First-principles data

Calculations on Pb4Hf2ZrSnO12 (Amm2) with DFT (PBEsol) (remark: doubtful: the cell and its end members may not have kept one structure) yield an energy relative to the composition-weighted average of Pb2HfZrO6 and Pb2HfSnO6 in their Pmm2 forms of -7.188 meV atom⁻¹.